Computed values

| Crystal | Symmetry | System | Method | Remark | Result |
|---|---|---|---|---|---|
| Ba2OsHO6 | Cm | La substituting for Ba, 1 in 10 | HSE06 | not the ground state | theoretical energy gap between occupied and unoccupied states 1.075 eV; M_tot per cell 6 μB; maximum local spin moment 0.949 μB |
| Ba2LaRuO6 | R-3 | Lu substituting for Ba, 1 in 6 | PBE0 | not the ground state | theoretical energy gap between occupied and unoccupied states 0.383 eV; M_tot per cell 8 μB; maximum local spin moment 1.840 μB |
| In6AlP6Sb | R3m | neutral P vacancy (site 1 of 6), 42-atom cell | r²SCAN+rVV10 | - | theoretical energy gap between occupied and unoccupied states 0.000 eV |
| trigonal BiGaRbH | P3m1, trigonal | neutral point defect V_Bi, 36-atom simulation cell | r²SCAN+D3(BJ)-ATM | - | theoretical energy gap between occupied and unoccupied states 0.000 eV |